First-principles data

Ba3PbI2 [C2/c] by r2SCAN+rVV10 -> volume 45.3 Å³ per atom
Ba1 F7 Mg1 Ni1 [P21/c] by r2SCAN+U -> mean electron effective mass 9.90 electron masses
Ca1 O6 Rh1 Y2 [P21/c] by r2SCAN -> site moments (Rh) 0.54 μB
Al1 Na3 P2 [Ibam] by r2SCAN -> electron mass (along c) 0.39 m_e, electron mass (along a) 0.53 m_e, electron mass (along b) 0.65 m_e
C13H14N4S [Pc] by r2SCAN+rVV10 -> electrons per atom (filled shells, S 3p) 4.5, band centre from the valence band top (filled shells, S 3p) -0.99 eV
Na2 Pu1 S3 [C2/m] by r2SCAN -> energy above hull 0.0 meV/atom, cohesive energy 4.07 eV/atom, density 4.65 g/cm³, formation energy with spin-orbit coupling -1.710 eV/atom
TiMo5 [C2/m] by r2SCAN -> shear modulus 102 GPa, Young's modulus 270 GPa, Poisson ratio 0.32, density 9.36 g/cm³, hydrostatic bulk modulus 244 GPa, universal anisotropy index 0.37
Ni2PdSb [Pmmn] by r2SCAN -> bulk modulus 175 GPa